Computed values

Ca₃YZr₂As₆ (space group No. 12) | r2SCAN | imaginary part of the interband dielectric function at 0.5 eV: 16 | imaginary part of the interband dielectric function at 0.75 eV: 11 | imaginary part of the interband dielectric function at 1 eV: 8.0 | imaginary part of the interband dielectric function at 1.25 eV: 13 | imaginary part of the interband dielectric function at 1.5 eV: 14 | imaginary part of the interband dielectric function at 2 eV: 13
La₂Pd₃CuSn₄ (space group No. 115) | r2SCAN | imaginary part of the interband dielectric function at 0.5 eV: 47 | imaginary part of the interband dielectric function at 0.75 eV: 32 | imaginary part of the interband dielectric function at 1 eV: 20 | imaginary part of the interband dielectric function at 1.25 eV: 16 | imaginary part of the interband dielectric function at 1.5 eV: 14 | imaginary part of the interband dielectric function at 2 eV: 14
YNiZn (space group No. 62) | r2SCAN | imaginary part of the interband dielectric function at 3 eV: 11 | imaginary part of the interband dielectric function at 5 eV: 4.5
Co₂AuZn₃ (space group No. 65) | r2SCAN | imaginary part of the interband dielectric function at 0.5 eV: 42 | imaginary part of the interband dielectric function at 0.75 eV: 23 | imaginary part of the interband dielectric function at 1 eV: 15 | imaginary part of the interband dielectric function at 1.25 eV: 15 | imaginary part of the interband dielectric function at 1.5 eV: 18 | imaginary part of the interband dielectric function at 2 eV: 19
Co₅Pt₄ (space group No. 139) | r2SCAN | imaginary part of the interband dielectric function at 3 eV: 14 | imaginary part of the interband dielectric function at 5 eV: 5.9
La2Sc3 (space group R-3m) | r2SCAN | imaginary part of the interband dielectric function at 3 eV: 9.5 | imaginary part of the interband dielectric function at 5 eV: 4.0
Mg14NiSn (space group Amm2) | r2SCAN | imaginary part of the interband dielectric function at 3 eV: 5.0 | imaginary part of the interband dielectric function at 5 eV: 1.1
Sc₄Pd₂Ag (space group No. 166) | r2SCAN | imaginary part of the interband dielectric function at 3 eV: 7.5 | imaginary part of the interband dielectric function at 5 eV: 7.4
SrIr (space group No. 194) | r2SCAN | imaginary part of the interband dielectric function at 0.5 eV: 5.4 | imaginary part of the interband dielectric function at 0.75 eV: 6.0 | imaginary part of the interband dielectric function at 1 eV: 6.2 | imaginary part of the interband dielectric function at 1.25 eV: 6.3 | imaginary part of the interband dielectric function at 1.5 eV: 7.9 | imaginary part of the interband dielectric function at 2 eV: 15
NiAuSe₂ (space group No. 166) | r2SCAN | imaginary part of the interband dielectric function at 0.5 eV: 11 | imaginary part of the interband dielectric function at 0.75 eV: 9.8 | imaginary part of the interband dielectric function at 1 eV: 15 | imaginary part of the interband dielectric function at 1.25 eV: 22 | imaginary part of the interband dielectric function at 1.5 eV: 12 | imaginary part of the interband dielectric function at 2 eV: 10
CoNi₂Pt (space group No. 139) | r2SCAN | imaginary part of the interband dielectric function at 0.5 eV: 67 | imaginary part of the interband dielectric function at 0.75 eV: 48 | imaginary part of the interband dielectric function at 1 eV: 34 | imaginary part of the interband dielectric function at 1.25 eV: 34 | imaginary part of the interband dielectric function at 1.5 eV: 32 | imaginary part of the interband dielectric function at 2 eV: 29
YTaIr (space group No. 74) | r2SCAN | imaginary part of the interband dielectric function at 3 eV: 16 | imaginary part of the interband dielectric function at 5 eV: 9.4
Li₄ZnAl₃ (space group No. 115) | r2SCAN | imaginary part of the interband dielectric function at 3 eV: 31 | imaginary part of the interband dielectric function at 5 eV: 2.9
RhPt₆Zn (space group No. 123) | r2SCAN | imaginary part of the interband dielectric function at 3 eV: 14 | imaginary part of the interband dielectric function at 5 eV: 5.0
Mg₂PtIn (space group No. 123) | r2SCAN | imaginary part of the interband dielectric function at 0.5 eV: 43 | imaginary part of the interband dielectric function at 0.75 eV: 73 | imaginary part of the interband dielectric function at 1 eV: 60 | imaginary part of the interband dielectric function at 1.25 eV: 37 | imaginary part of the interband dielectric function at 1.5 eV: 23 | imaginary part of the interband dielectric function at 2 eV: 13
Mg2Pd6BP (space group P-1) | r2SCAN | imaginary part of the interband dielectric function at 0.5 eV: 41 | imaginary part of the interband dielectric function at 0.75 eV: 32 | imaginary part of the interband dielectric function at 1 eV: 27 | imaginary part of the interband dielectric function at 1.25 eV: 22 | imaginary part of the interband dielectric function at 1.5 eV: 19 | imaginary part of the interband dielectric function at 2 eV: 17
Ni₈Ge₂P (space group No. 71) | r2SCAN | imaginary part of the interband dielectric function at 3 eV: 8.1 | imaginary part of the interband dielectric function at 5 eV: 8.2
YGa₂ (space group No. 74) | r2SCAN | imaginary part of the interband dielectric function at 0.5 eV: 55 | imaginary part of the interband dielectric function at 0.75 eV: 37 | imaginary part of the interband dielectric function at 1 eV: 29 | imaginary part of the interband dielectric function at 1.25 eV: 23 | imaginary part of the interband dielectric function at 1.5 eV: 21 | imaginary part of the interband dielectric function at 2 eV: 21
Nb8RhSi2Sb4 (space group I-42m) | r2SCAN | imaginary part of the interband dielectric function at 0.5 eV: 56 | imaginary part of the interband dielectric function at 0.75 eV: 37 | imaginary part of the interband dielectric function at 1 eV: 37 | imaginary part of the interband dielectric function at 1.25 eV: 31 | imaginary part of the interband dielectric function at 1.5 eV: 31 | imaginary part of the interband dielectric function at 2 eV: 24
Ag₂Au₉Zn₄ (space group No. 164) | r2SCAN | imaginary part of the interband dielectric function at 3 eV: 4.2 | imaginary part of the interband dielectric function at 5 eV: 4.3
Y₅RhTe₄ (space group No. 139) | r²SCAN+rVV10 | imaginary part of the interband dielectric function at 0.5 eV: 22 | imaginary part of the interband dielectric function at 0.75 eV: 16 | imaginary part of the interband dielectric function at 1 eV: 12 | imaginary part of the interband dielectric function at 1.25 eV: 5.9 | imaginary part of the interband dielectric function at 1.5 eV: 4.6 | imaginary part of the interband dielectric function at 2 eV: 4.4
RuPt₂ (space group No. 139) | r2SCAN | imaginary part of the interband dielectric function at 3 eV: 16 | imaginary part of the interband dielectric function at 5 eV: 5.2
Mg2ZrTi (space group P4mm) | r2SCAN | imaginary part of the interband dielectric function at 3 eV: 15 | imaginary part of the interband dielectric function at 5 eV: 4.1
YCuBC (space group No. 129) | r2SCAN | imaginary part of the interband dielectric function at 3 eV: 10 | imaginary part of the interband dielectric function at 5 eV: 4.5
BaPdSnSb (space group No. 63) | r²SCAN+rVV10 | imaginary part of the interband dielectric function at 0.5 eV: 40 | imaginary part of the interband dielectric function at 0.75 eV: 34 | imaginary part of the interband dielectric function at 1 eV: 31 | imaginary part of the interband dielectric function at 1.25 eV: 18 | imaginary part of the interband dielectric function at 1.5 eV: 16 | imaginary part of the interband dielectric function at 2 eV: 17
Y₂Rh₆Si (space group No. 225) | r2SCAN | imaginary part of the interband dielectric function at 3 eV: 13 | imaginary part of the interband dielectric function at 5 eV: 8.2
LaZn₂Ga (space group No. 194) | r2SCAN | imaginary part of the interband dielectric function at 0.5 eV: 24 | imaginary part of the interband dielectric function at 0.75 eV: 37 | imaginary part of the interband dielectric function at 1 eV: 39 | imaginary part of the interband dielectric function at 1.25 eV: 47 | imaginary part of the interband dielectric function at 1.5 eV: 44 | imaginary part of the interband dielectric function at 2 eV: 22
La₄CuAu₂Sb₈ (space group No. 121) | r²SCAN+rVV10 | imaginary part of the interband dielectric function at 3 eV: 15 | imaginary part of the interband dielectric function at 5 eV: 7.7
Sc₂PdAl₃ (space group No. 166) | r2SCAN | imaginary part of the interband dielectric function at 3 eV: 8.6 | imaginary part of the interband dielectric function at 5 eV: 13
Ca2Ni4SnSb3 (space group P-4m2) | r2SCAN | imaginary part of the interband dielectric function at 0.5 eV: 53 | imaginary part of the interband dielectric function at 0.75 eV: 28 | imaginary part of the interband dielectric function at 1 eV: 22 | imaginary part of the interband dielectric function at 1.25 eV: 19 | imaginary part of the interband dielectric function at 1.5 eV: 12 | imaginary part of the interband dielectric function at 2 eV: 9.1
La2Mg3Ag2 (space group C2/m) | r2SCAN | imaginary part of the interband dielectric function at 3 eV: 6.7 | imaginary part of the interband dielectric function at 5 eV: 4.4
WRu2P (space group P4/mmm) | r2SCAN | imaginary part of the interband dielectric function at 3 eV: 23 | imaginary part of the interband dielectric function at 5 eV: 15